Computed values

Crystal & Space group & System & Method & Remark & Result \\
\hline
La2Cu2Al & Immm, orthorhombic & - & r²SCAN & - & density 6.38 g/cm³; energy above competing phases 9 meV/atom; cohesive energy 4.14 eV/atom; states at Fermi level 1.00 per eV per atom \\
Nb2MnB2 & P4/mbm, tetragonal & - & r²SCAN & - & formation energy -0.64 eV/atom \\
Sc6Ni2In & Immm, orthorhombic & - & r²SCAN & - & bulk modulus 77 GPa \\
Sc2AlB2 & Cmmm & - & r²SCAN & - & spin polarisation of the current, negative for the minority spin 0.00 %; lowest plasma frequency of any direction 3.28 eV; highest plasma frequency of any direction 4.92 eV; resistivity times mean free path 18.8 10⁻¹⁶ Ω m²; resistivity times mean free path, along the best axis 12.4 10⁻¹⁶ Ω m²; resistivity times mean free path, along the worst axis 28.0 10⁻¹⁶ Ω m² \\
Bi2Ir2O7 & Fd-3m & - & r²SCAN & - & shear modulus 90 GPa; Young's modulus 235 GPa \\
CoSn & P6/mmm, hexagonal & - & r²SCAN & - & density 8.61 g/cm³; energy above competing phases 56 meV/atom; cohesive energy 3.90 eV/atom; states at Fermi level 0.49 per eV per atom \\
Li2CdGeS4 & Pmn21 & - & Boltzmann equation in r²SCAN & - & share of the lattice thermal conductivity that is tunnelling between modes at 300 K by the Boltzmann equation in r2SCAN 2.39 %; ratio of the best direction's lattice thermal conductivity to the worst's at 300 K by the Boltzmann equation in r2SCAN 1.78; lattice thermal conductivity in its worst direction at 300 K by the Boltzmann equation in r2SCAN 3.55 W/(m K); mean width of the phonons, as a share of their frequency, at 300 K by the Boltzmann equation in r2SCAN 1.39 %; mean lattice thermal conductivity in r2SCAN at 300 K 4.98 W/(m K) \\
CrB4 & Pnnm & - & r²SCAN & - & resistivity at 300 K 15.7 μΩ cm \\
AuSbAs & P213, cubic & - & r²SCAN+rVV10 & - & volume 22.5 Å³/atom \\
CdBeSe2 & I-42d, tetragonal & temperature: 300 & Boltzmann equation in the hybrid HSE06 & - & mean lattice thermal conductivity at 300 K by the Boltzmann equation in HSE06 7.77 W/(m K); lattice thermal conductivity in its worst direction at 300 K by the Boltzmann equation in HSE06 6.94 W/(m K); ratio of the best direction's lattice thermal conductivity to the worst's at 300 K by the Boltzmann equation in HSE06 1.18; mean width of the phonons, as a share of their frequency, at 300 K by the Boltzmann equation in HSE06 0.90 %; share of the lattice thermal conductivity that is tunnelling between modes at 300 K by the Boltzmann equation in HSE06 1.00 % \\
Sn2SeS & P21/m & - & r²SCAN+rVV10 & - & shear modulus 20 GPa; Young's modulus 51 GPa \\
ErCu2Ga2 & I4/mmm, tetragonal & - & r²SCAN, for the best-conducting or the mean polarisation & above a zero of ε1 at 2.66 eV that is too damped to count & energy of the lowest plasmon for the best-conducting or the mean polarisation 14.50 eV \\
ordered CaSiAs0.5P1.5 & C2, monoclinic & - & r²SCAN & - & density 2.84 g/cm³; energy above competing phases 43 meV/atom; cohesive energy 4.09 eV/atom \\
Ca6Zn2In & Immm, orthorhombic & - & r²SCAN+rVV10 & the magnetic order is undecided & largest atomic moment 0.14 μB; magnetisation 0.00 T; size of the spin polarisation at Fermi level 2 % \\
tetraindium triselenide & Pnnm, orthorhombic & temperature: 600, carriers: electrons, doping: 19 & r²SCAN & - & ratio of the best axis's peak power factor with electrons at 600 K by AMSET to the worst axis's at that doping 1.9; peak figure of merit with electrons at 600 K for an assumed lattice 0.30; electrons' deformation potential 2.5 eV; electronic permittivity, as AMSET was given it 13.0 \\
double perovskite barium zinc tungstate & - & - & r²SCAN+U & - & shear modulus 62 GPa; Young's modulus 162 GPa \\